Simulation summary

With transition-state theory on ωB97M-V//r²SCAN+rVV10 with a CCSD(T) cluster correction, we obtain for the etch step (*N)2(*NH)Si(NH2) + H2O(g) → (*N)2(*NH)Si(OH) + NH3(g) (H2O replacing NH2) on β-phase Si3N4(0001) with mixed surface termination, 6.0 NH2 plus 6.0 NH per nm² (surface unit cell of 1.50 nm²) (remark: r2SCAN+rVV10 missed its lab check on barriers) a log10 of the pseudo-first-order rate constant in s⁻¹ per free site, from the gas at 1 Torr and 25 °C of -21.8, a log10 of the pseudo-first-order rate constant in s⁻¹ per free site, from the gas at 1 Torr and 250 °C of -11.7, a log10 of the pseudo-first-order rate constant in s⁻¹ per free site, from the gas at 1 Torr and 600 °C of -6.3, a log10 of the first-order rate constant in s⁻¹ for reaction of the adsorbed reactant at 25 °C of -17.2, a log10 of the first-order rate constant in s⁻¹ for reaction of the adsorbed reactant at 250 °C of -4.8 and a log10 of the first-order rate constant in s⁻¹ for reaction of the adsorbed reactant at 600 °C of 1.7.
With r²SCAN, we obtain for a Zn atom (bonded to 5 O; 2.63 Å from the defect) at interstitial H (charge -1; as H on metal; nearest metals Zn at 1.6 Å, Zn at 1.7 Å, Zn at 2.4 Å, Zn at 2.6 Å and Zn at 3.1 Å) in amorphous In-Zn oxide (In:Zn = 1:5) (remark: not checked against measurements; a learned potential made the glass; usually not the lowest form at this charge; without the cell's charged background, about 0.2 eV higher per unit of positive charge; with the core hole its sign may differ) an initial-state Zn 1s core-level shift (CLS) from the mean Zn binding energy in the defect-free film of 0.18 eV and an initial-state Zn 1s core-level shift (CLS) from the same atom's binding energy in the pristine structure of 0.12 eV.
Calculations on the etch step (*NH)(*O)2SiF + H2O(g) → (*NH)(*O)SiF(OH) + *OH (H2O breaking the Si-O back bond; NH in place of one of the site's O neighbours) on (101) surface of α-cristobalite SiO2 with a single-silanol density of 4.9 nm⁻² (1.63 nm² supercell) with r²SCAN+rVV10 yield a barrier ZPE correction (referenced to the adsorbed initial state) of -0.07 eV, a ZPE correction to ETS (referenced to the separated reactants) of 0.02 eV, a ZPE correction to E_ads (before reaction) of 0.1 eV and a zero-point energy difference, product minus isolated reactants of 0.09 eV.
Calculations on the gas-phase reaction Ru(tmm)(CO)2 + SiH3NHSiH3 → RuH(N(SiH3)2)(tmm)(CO)2 (second reactant: a molecular model of an imide bridge; surface modeled: silicon nitride; tmm: trimethylenemethane) with ωB97M-V//ωB97X-D3(BJ) yield an Eckart-barrier tunneling enhancement factor at the highest saddle point of the singlet route at 100 °C of 1, an Eckart-barrier tunneling enhancement factor at the highest saddle point of the singlet route at 200 °C of 1, an Eckart-barrier tunneling enhancement factor at the highest saddle point of the singlet route at 300 °C of 1 and an Eckart-barrier tunneling enhancement factor at the highest saddle point of the singlet route at 400 °C of 1.
Calculations on dissociative electron attachment to gas-phase C2F5CH2OH yielding CF3CFCH2OH⁻ + F (parent molecule: 2,2,3,3,3-pentafluoro-1-propanol) with B2GP-PLYP-D3(BJ)//ωB97X-D3(BJ) (remark: not checked against measurements) yield a thermochemical threshold at 0 K of 3.14 eV.
With RPBE, we obtain for an interlayer of oxygen (8.1 atoms/nm²) sandwiched between two (111) surfaces of L1_2-ordered Al3Sc (written bottom/top, close-packed rows ∥, the two leads aligned with each other) (remark: the same calculation in r2SCAN missed its lab check; an idealized interface; a lower structure may exist) a separation energy per unit area at the weakest plane of 0.90 J m⁻².
With RPBE//rev-vdW-DF2, we obtain for NH3 adsorbed on Co/Si-terminated CoSi(100) (1.17 nm² surface supercell) (remark: not checked against measurements) a ΔE_ads per adsorbate (mean, 0.9 nm^-2, negative = exothermic) of -0.78 eV, a ΔE_ads per adsorbate (mean, 3.4 nm^-2, negative = exothermic) of -0.58 eV and a ΔE_ads per adsorbate (mean, 5.1 nm^-2, negative = exothermic) of -0.45 eV.
With B3LYP-D4/C-PCM, we obtain for the aqueous cleavage of the Hf-N bond of Hf(NH2)3-NHHf(NH2)3 (a cluster model of a nitrogen-rich nitride of Hf) by HCl (extra explicit H2O: 3, etchant: 1 mol/L, preassociated, pathway: metal binds incoming ligand first) (remark: this method missed its lab check; rough, as its top isn't a saddle; the metal has fewer neighbors than in many solids, so may react far more easily than its film; the metal may hold too few waters; ωB97M-V's barriers on metals are below measured ones; forms with a further bridge, which can be much lower, were left out) a Gibbs free energy rise ΔG (25 °C, between the two barrier-defining points of ωB97M-V) of 42.1 kJ/mol.
Calculations on Ta(NtBu)(NEt2)3 adsorbed on hydroxylated monoclinic ZrO2(-111), with 4.5 bridging OH per nm² (molecular adsorbate, areal density 0.56 nm⁻²) with r²SCAN+rVV10 yield a d_min(H···N) for O-H···N hydrogen bonds donated by the surface of 2.04 Å, a largest Δr(Ta–N) upon adsorption of -0.026 Å and a largest Δr(C–N) upon adsorption of 0.010 Å.
Calculations on a surface Co atom (bonded to 9 Co, and to Cl of the adsorbate; level with the adsorbate-free surface's top heavy atom; one of 3 alike) beside the adsorbed product of the step HfCl4 → HfCl3* + Cl* on bare Co(0001) (coverage 1.19 per nm²) with PBEsol ΔSCF on r²SCAN+rVV10 geometries (remark: its lab check passed, but had no case like this; the product may have lower forms; about the mean of a spin-split line) yield a Co 2p3/2 BE shift from the substrate signal of -0.20 eV.
Calculations on a Zn atom (neighbours O at 1.91, 1.96 and 1.96 Å; nearest metal Ga at 2.84 Å; 1.73 Å from the defect) at an O vacancy (charge +1; the missing O was bonded to 1 In, 1 Ga and 1 Zn; nearest metals Ga at 1.6 Å, Zn at 1.7 Å, In at 2.3 Å, Zn at 3.4 Å and In at 3.5 Å) in amorphous In-Ga-Zn-O (In:Ga:Zn = 5:1:3) with HSE06 on r²SCAN geometries (remark: a learned potential made the glass; it may ionize in a larger cell; this form is never the stable one in HSE06) yield a s-channel spin population in the atom's projector augmented-wave sphere of 0.030 electrons, an α minus β p-electron population in the atom's PAW sphere of 0.042 electrons and a d-orbital spin population in the atom's PAW sphere of 0.014 electrons.
With r²SCAN+rVV10, we obtain for Au3 cluster on Ta(110) (lowest-energy flat-lying configuration) a min. d(Au–Au), intracluster of 2.95 Å, a d_min(Ta_surf) of 2.68 Å, a total Bader charge of the cluster of -2.07 e, a total Hirshfeld spin moment of the cluster of 0.0 Bohr magnetons and a metal–support adhesion energy of the whole cluster, with the free cluster held in its adsorbed shape (positive if bound) of 11.31 eV.
With GGA-PBEsol, we obtain for Zn-Ti co-doped wurtzite AlN with 16.7% Zn and 16.7% Ti on the cation sites (no applied stress, one SQS realization with cell contents Al32Zn8Ti8N48) a clamped static relative permittivity perpendicular to the c axis of 10.58 and a static dielectric tensor component ε33 at fixed strain of 13.28.
Calculations on a surface Ti atom (bonded to 3 O and 3 N; 1.1 Å below the surface's top heavy atom; one of 12 alike) of TiN(111) with a complete O monolayer at the would-be N positions and 1/3 ML of H bound to O with r²SCAN ΔSCF on r²SCAN+rVV10 geometries (remark: its lab check passed, but had no case like this; an idealized termination) yield a Ti 2p3/2 BE shift from the substrate signal of 0.31 eV, an initial-state contribution to the Ti 2p3/2 core-level shift relative to the substrate peak of 0.43 eV and a final-state relaxation term in BE(Ti 2p3/2) − BE(substrate Ti 2p3/2) of -0.12 eV.
With HSE, we obtain for Pt on Hf's site in HfZrO4 (space group Pc) (net spin 0 μB at charge 0 and 1 μB at charge -1) (remark: such energies were too low in their lab check) a vertical transition energy for radiative electron capture, initial charge state 0 of 0.89 eV and an E_abs for electron photoemission to the conduction band from q = -1 (vertical) of 4.30 eV.
With PBEsol on HSE06 geometries, we obtain for substitutional Mn on the Ga site in InGaZnO4 (space group P2/m, No. 10) (Ga and Zn ordered in rows, charge +1, spin 3/2, about Cs symmetry, nucleus: Ga with 5 O at 1.86 to 2.17 Å, 3.36 Å from the atom with the most spin, mean of 2 alike) (remark: the isotropic part lacks core polarization) a ⁶⁹Ga isotropic hyperfine coupling of 33.5 MHz and an axial hyperfine coupling constant b of ⁶⁹Ga (with A∥ = a + 2b) of 1.50 MHz.
Calculations on the bromine–lead neutral-atom pair in isolation (lowest electronic state found, relative to the separated-atom limit) with scalar-relativistic PBE0 (remark: not checked against measurements) yield an interatomic potential energy U(r) at r = 0.35 Å of 9816.2 eV, an interatomic potential energy U(r) at r = 0.4 Å of 6786.1 eV, an interatomic potential energy U(r) at r = 0.45 Å of 4785.7 eV, an interatomic potential energy U(r) at r = 0.5 Å of 3410.3 eV, an interatomic potential energy U(r) at r = 0.6 Å of 1842.8 eV and an interatomic potential energy U(r) at r = 0.7 Å of 1077.3 eV.
Calculations on monoclinic Hf0.5Zr0.5O2 of space group P21/c doped with Ga at a 3.12% cation-site fraction and F at a 1.56% anion-site fraction (no applied stress, one SQS realization with cell contents Zr16Hf15GaO63F) with GGA-PBEsol (remark: not checked against measurements) yield an E − E_Pca2_1 of -55.0 meV per formula unit.
With r²SCAN+rVV10//rev-vdW-DF2, we obtain for WF5 on Si-terminated tetragonal WSi2(112) (remark: the same calculation in rev-vdW-DF2 missed its lab check; some starts fell apart, so it may be short-lived) an adsorption energy E_ads (negative = bound) of -2.70 eV and a formation energy E_f with respect to solid tungsten and gaseous HF and H2 of -3.68 eV.
With harmonic transition-state theory on optB88-vdW//rev-vdW-DF2, we obtain for the reaction Mo(PhEt)2* + O* → Mo(cyclo[C(CHCH3)CHCHCHCHCH])(PhEt)* + OH* on Mo(110) (PhEt: ethylbenzene) (remark: the same calculation in rev-vdW-DF2 missed its lab check on barriers) a log10(kf/s⁻¹) at 200 °C, per site at unit coverages of -0.9, a log10(kf/s⁻¹) at 300 °C, per site at unit coverages of 1.5, a log10(kf/s⁻¹) at 400 °C, per site at unit coverages of 3.2 and a log10 of the reverse reaction rate per site in s⁻¹ at unit coverages and 300 °C of -17.3.
Calculations on the reaction O-[C5H13O2Si]* + Ru(EtCp)2 → O-Ru(EtCp)* + [C5H13O2Si]EtCp (Ru(EtCp)2 = bis(ethylcyclopentadienyl)ruthenium) at a full inhibitor layer of trimethoxy(propyl)silane (bound by Si(nPr)(OMe)3 + H* → SiC5H13O2* + CH4O; 1.6 per nm²), less one molecule per cell, on OH-terminated amorphous Ta2O5 (4.7 OH nm⁻²) (1.27 nm² supercell, gas pressure 10 Pa) with transition-state theory on HSE06-D3(BJ)//r²SCAN+rVV10 (remark: not checked against measurements; from a constrained structure, not a true saddle; one patch of a glass that a learned potential made; the slab has a lower form; with estimated vibrations) yield a log10 of the first-order rate constant for reaction of the adsorbed species, in s⁻¹, at 250 °C of -45.2.
Calculations on the NH3-mediated hydrolysis of the Si–Br bond on halogen-etched silicon in aqueous media (cluster model: Si(SiH3)3–Br) (3 extra explicit H2O, [etchant] = 1 M, direct route, no adduct) with ωB97M-V/SMD//B3LYP-D4 (remark: this method missed its lab check; no saddle was found, so a constrained structure stands in for it) yield an electronic energy of the transition state relative to the separated reactants (Si-O forms, Si-Br breaks and H transfer) of -28.4 kJ/mol.
With r²SCAN+rVV10//rev-vdW-DF2, we obtain for the reaction Rh(EtCp)(cod)* → Rh(cyclo[C(CHCH3)CHCHCHCH])(cod)* + H* on Rh(111) precovered with 1.3 (EtCp) per nm² (1.57 nm² cell, cod: 1,5-cyclooctadiene) (remark: the same calculation in rev-vdW-DF2 missed its lab check on clean surfaces' barriers; the slab's lower magnetic state isn't used) an intrinsic activation energy of the surface step, from the adsorbed reactant of 0.29 eV and a ΔΔE_TS (covered − clean, each vs. gas phase) of 0.41 eV.
With LDA on r²SCAN+rVV10 geometries, we obtain for La substituting for Hf at a (011)-oriented head-to-tail 90° domain wall in ferroelectric orthorhombic HfO2 (Pca21) (twin wall (a,b,c) → (a,c,b), defect of charge -1 at fractional coordinates (0, 0, 0) of the nonpolar parent phase, one per 74 Å² of wall, no oxygen leaves its cation tetrahedron as the wall moves) (remark: not checked against measurements; the periodic cell distorts the wall's potential step; the wall slides freely from some places; uncorrected for its images' field, which can attract the wall) an overall energy barrier for the domain wall to pass the defect, easier direction of 0.323 eV and an Ea for domain-wall motion past the defect (overall, hard direction) of 0.507 eV.